Simulation summary

Q: What does DD-RSH-CAM give for an As<sub>Mg</sub> center in rutile magnesium difluoride (remark: this charge state isn't settled)?
A: The distance from the As atom to its nearest neighbour, Mg (charge -4) is 2.61 Å, the displacement of the As atom from the lattice site (charge -4) is 2.01 Å, the distance from the As atom to its nearest neighbour, Mg (charge -5) is 2.54 Å and the displacement of the As atom from the lattice site (charge -5) is 1.99 Å.

Task: estimate the HSE06 result for an As<sub>i</sub> center in MgO (magnesium monoxide) (Fm-3m) (remark: the guest may have taken a host atom's site; this charge state isn't settled).
Answer: distance from the As atom to its nearest neighbour, Mg (charge -3) 2.30 Å